Simulation summary

PET-OMat-S+D3(BJ) (machine-learned potential) gives MoSTe in #8 (-3% uniaxial strain along [010]) (remark: without LO-TO splitting) an ω_max(Γ) of 423 cm⁻¹.
HSE06 predicts that intermetallic TiRh3 in #221 (remark: without LO-TO splitting) has an ω_max(Γ) of 234 cm⁻¹.
r2SCAN predicts that Mg3CdSSeTe2 in Cm (at 3 GPa) (remark: without LO-TO splitting) has an ω_max(Γ) of 344 cm⁻¹.
r2SCAN gives MgCa2F6 in P-31m (-1.5% uniaxial strain along [0001]) (remark: without LO-TO splitting) an ω_max(Γ) of 440 cm⁻¹.
PBEsol gives the strontium gallium hydride SrGa2H2 in #164 (remark: without LO-TO splitting) an ω_max(Γ) of 1385 cm⁻¹.
HISS predicts that intermetallic MgCu2Ga in #123 (+2.4% shear strain between [100] and [001]) (remark: without LO-TO splitting) has an ω_max(Γ) of 297 cm⁻¹.
HSE12s predicts that the copper niobium arsenide Cu2NbAs2 in #164 (remark: without LO-TO splitting) has an ω_max(Γ) of 238 cm⁻¹.
PBEsol gives intermetallic Hf4ZnCu in #123 (remark: without LO-TO splitting) an ω_max(Γ) of 173 cm⁻¹.
PET-OMat-S (machine-learned potential) predicts that LaPtNi in Imma (remark: without LO-TO splitting) has an ω_max(Γ) of 212 cm⁻¹.
HSE06 predicts that WRu4Al3 in I4/mmm (-2.25% uniaxial strain along [100]) (remark: without LO-TO splitting) has an ω_max(Γ) of 384 cm⁻¹.
rev-vdW-DF2 predicts that AsSeI in #11 (remark: without LO-TO splitting) has an ω_max(Γ) of 237 cm⁻¹.
PBEsol gives SrZrAs2O8 in #12 (remark: without LO-TO splitting) an ω_max(Γ) of 921 cm⁻¹.
LDA predicts that yttrium monoaluminate (YAlO3) in #11 (remark: without LO-TO splitting) has an ω_max(Γ) of 792 cm⁻¹.
PET-MAD-S 1.6 (machine-learned potential) predicts that the rubidium lithium mercury fluoride RbLiHgF6 in #149 (remark: without LO-TO splitting) has an ω_max(Γ) of 466 cm⁻¹.
MACE-MPA-0 (machine-learned potential) predicts that the magnesium lanthanum niobium oxide Mg2LaNbO6 in #87 (remark: without LO-TO splitting) has an ω_max(Γ) of 851 cm⁻¹.
HSE06 gives wurtz-stannite Ag2CdSiS4 (-0.8% biaxial strain in the (010) plane) (remark: without LO-TO splitting) an ω_max(Γ) of 531 cm⁻¹.
PET-OMat-S (machine-learned potential) predicts that Ru5IrNi3 in P31m (remark: without LO-TO splitting) has an ω_max(Γ) of 242 cm⁻¹.
r2SCAN predicts that intermetallic Cu3Zn2Al in #65 (remark: without LO-TO splitting) has an ω_max(Γ) of 307 cm⁻¹.
r2SCAN+D3(BJ) predicts that AsF4 in #1 (at 1.5 GPa) (remark: without LO-TO splitting) has an ω_max(Γ) of 747 cm⁻¹.
r2SCAN+D3(BJ) gives KGaSSe in #160 (remark: without LO-TO splitting) an ω_max(Γ) of 320 cm⁻¹.
r2SCAN predicts that the magnesium mercury telluride MgHgTe2 in #115 (+1% biaxial strain in the (001) plane) (remark: without LO-TO splitting) has an ω_max(Γ) of 245 cm⁻¹.
r2SCAN gives Be2Si2Bi3Sb in #5 (remark: without LO-TO splitting) an ω_max(Γ) of 480 cm⁻¹.
HSE06 predicts that intermetallic LuTiGa in #129 (remark: without LO-TO splitting) has an ω_max(Γ) of 264 cm⁻¹.
MACE-MPA-0 (machine-learned potential) gives Fe2Co in I4/mmm (at 8 GPa) (remark: without LO-TO splitting) an ω_max(Γ) of 286 cm⁻¹.